Calculated properties

HSE06 run on HfZrO4 in P21/c finished: V/N = 13 Å^3/atom